* tetragonal Ca₂SnVO₆ (space group P4/mmm, No. 123): PBEsol formation energy -2.4 eV per atom
* Ba2BiNbO6 (space group P4/mmm): SevenNet-0 (machine-learned potential) formation energy -2.4 eV per atom
* trigonal In₂NP (space group P3m1, No. 156): PBE+D3(BJ) (remark: doubtful: it includes the strain energy of another functional's geometry) formation energy 0.1 eV per atom
* trigonal ZrTa₅CN₅ (space group P3m1, No. 156): PBEsol formation energy -1.2 eV per atom
* cubic IrCu₃N (space group Pm3̄m, No. 221): PBE formation energy 0.5 eV per atom
* rhombohedral ordered Sn₀.₅Ge₀.₅ (space group R3̄m, No. 166): PBEsol formation energy 0.1 eV per atom
* orthorhombic IrNiSi₂ (space group Pmm2, No. 25): PBE formation energy -0.5 eV per atom
* CrAgSi (space group Pnma): PBE formation energy 0.2 eV per atom
* cubic ordered Sc₀.₂₅Al₀.₇₅N (space group P4̄3m, No. 215): PBE+D2 (remark: doubtful: it includes the strain energy of another functional's geometry) formation energy -1.5 eV per atom
* MgSnO3 (space group R-3), R-3 order with 62% unlike pairs: r2SCAN (remark: doubtful: it includes the strain energy of another functional's geometry) formation energy -2.3 eV per atom
* trigonal TiSnS₃Se (space group P3m1, No. 156): PW91 (remark: doubtful: it includes the strain energy of another functional's geometry) formation energy -0.7 eV per atom
* W3Mo5N8 (space group Cm): PET-OMat-S (machine-learned potential) formation energy -0.4 eV per atom
* rhombohedral BeGeSb₂ (space group R3m, No. 160): MACE-MPA-0 (machine-learned potential) formation energy 0.1 eV per atom
* hexagonal ordered Hg₀.₅Zn₀.₅Se (space group P6₃mc, No. 186): LDA formation energy -0.4 eV per atom
* trigonal Cr₂C (space group P3̄1m, No. 162): MACE-MPA-0 (machine-learned potential) formation energy -0.1 eV per atom
* orthorhombic SnTeO₄ (space group Cmmm, No. 65): PBEsol formation energy -1.3 eV per atom